Computed values

rev-vdW-DF2 run on AlBr3(ads) on Al3Ta(110) with Al termination finished: smallest bond length between Al of the adsorbate and Ta of the surface = 2.69 Å, shortest adsorbate-surface Al-Al bond length = 2.88 Å, smallest bond length between Br of the adsorbate and Al of the surface = 2.59 Å, longest aluminum-bromine bond length in the adsorbate = 2.50 Å